hexafluoroacetylacetone (enol) adsorbed on bare rutile TiO2(110), coverage 0.87 per nm², intact
functional: r2SCAN+rVV10
remark: at best metastable, as a reacted form is lower in r2SCAN+rVV10
largest Δd(C-F) on adsorption: 0.089 Å